Calculated properties

Task: estimate the r2SCAN+rVV10 result for the reaction AlCl3(g) → AlCl2* + Cl* (dissociative adsorption) at two bonded surface atoms (bare Ge and bare Ge) on otherwise H-covered Ge(110) (1.36 nm² cell).
Answer: d(Al–Ge) at the TS (bond formed) 2.44 Å, d(Cl–Ge) at the TS (bond formed) 2.23 Å, d(Al–Cl) at the TS (bond cleaved) 3.55 Å and lower bound on ν‡ (imaginary mode, absolute value) 25 cm-1